Q: What does r²SCAN give for a (01-12)-oriented glaserite-type K3ScV2O8 surface?
A: The surface energy γ is 0.52 J/m².

Task: estimate the r²SCAN result for a (011)-oriented Sr2SiO4 surface [Pnma] (remark: perhaps lowered by a distortion).
Answer: surface energy γ 1.01 J/m²

Task: estimate the r²SCAN result for a (20-21)-oriented PrPdIn surface [P-62m].
Answer: surface energy γ 1.06 J/m²

Q: What does r²SCAN give for a (112)-oriented SrZnF4 surface [I41/a]?
A: The surface energy γ is 0.57 J/m².

Q: What does r²SCAN give for a (10-12)-oriented DyPt4In4 surface [P63/mmc]?
A: The surface energy γ is 1.19 J/m².

Task: estimate the r²SCAN result for a (0001)-oriented KNbTeO6 surface [P-31c] (remark: may be polar).
Answer: surface energy γ 0.79 J/m²

Task: estimate the r²SCAN result for a (221)-oriented WRu2Zn surface [Fm-3m].
Answer: surface energy γ 3.04 J/m²

Q: What does r²SCAN give for a (110)-oriented AuV47N24 surface [Cm]?
A: The surface energy γ is 2.75 J/m².

Q: What does r2SCAN+rVV10 give for a (312)-oriented In4BiTe2 surface [I41/amd]?
A: The surface energy γ is 0.37 J/m².

Task: estimate the r²SCAN result for a (11-26)-oriented Ti3O surface [P312].
Answer: surface energy γ 2.20 J/m²

Q: What does r²SCAN give for a (211)-oriented Zr3Ru4In surface [Im-3m]?
A: The surface energy γ is 2.41 J/m².

Task: estimate the r²SCAN result for a (31-1)-oriented SnNb2O6 surface [C2/c].
Answer: surface energy γ 0.70 J/m²